Calculated properties

Fe₃Co₄Si (I4/mmm)
functional: DFT-PBEsol
lattice constant a: 3.897 Å
lattice constant c: 11.37 Å
density: 8.301 g/cm³
mean distance to the nearest neighbour: 2.398 Å

CaPdGa (P2₁/c)
functional: r2SCAN+SOC
density of states within about 0.4 eV of the Fermi level: 0.383 states/eV per atom

In₄Pd₆SnPb (C2/m), biaxially strained by +1% in the (100) plane, cell otherwise fixed
functional: DFT-PBEsol
density of states within about 0.4 eV of the Fermi level: 0.328 states/eV per atom
energy relative to the unstrained cell: 2.880 meV/atom
mean in-plane stress, positive in tension: 2.499 GPa

Sc2CS (P-4m2)
functional: HISS
remark: doubtful
computed smallest direct gap: 1.049 eV

LaHfPO₆ (P312), in the LaHfSbO₆ lattice
functional: mTASK
remark: doubtful: the run may have ended in a false, metastable or unconverged electronic or spin state
hole mass (harmonic mean over directions): 3.459 m_e

Nb₂CSe₂ (R3̄m), -1% equibiaxial strain in (0001)
functional: rev-vdW-DF2
remark: doubtful: the average over energy may be far from the value at the Fermi level itself, and can even change the other way
density of states within about 0.2 eV of the Fermi level: 0.215 states/eV per atom

Sr₃Al₂O₆ (R3̄c)
functional: MS1
mean electron effective mass: 0.45 m_e

RuCo₅Cu₂ (P6̄m2)
functional: v2-sregTM
density of states within about 0.2 eV of the Fermi level: 0.909 states/eV per atom
spin polarisation near the Fermi level: -46.90 %
largest spin moment on one atom: 1.707 μB

MnOsSe₂ (P4̄m2)
functional: DFT (LDA)
volume: 18.9 Å³/atom

C₇H₆N₄Se₃ (P1̄), in the C₇H₆N₄S₃ lattice
functional: AK13
remark: doubtful
mean electron effective mass: 3.11 m_e

Cs₂RbAuF₆ (Fm3̄m)
functional: DFT-PBEsol
remark: doubtful: a missing or small moment may come from starting with too little spin, or none
density of states within about 0.2 eV of the Fermi level: 0.985 states/eV per atom

ordered Ga₀.₆Al₀.₄P₀.₈Sb₀.₂ (R3m), -2.25% equibiaxial strain in (112̄0)
functional: DFT-r2SCAN
energy relative to the unstrained cell: 12.44 meV/atom
mean in-plane stress, positive in tension: -3.971 GPa

C₁₆H₂₈CuN₂O₂ (C2/c)
functional: DFT-r2SCAN
net magnetic moment: 0.02 μB/atom

Ca₂TcO₄ (I4/mmm)
functional: MACE-MPA-0 (machine-learned potential)
formation energy: -2.41 eV/atom

Ba₄AsS₃ (Pm3̄m)
functional: DFT-PBEsol
volume: 32.6 Å³/atom

BaSrLaBiO₆ (Cm), in the BaSrLaTaO₆ lattice
functional: GW (G0W0 from r2SCAN)
computed band gap: 4.07 eV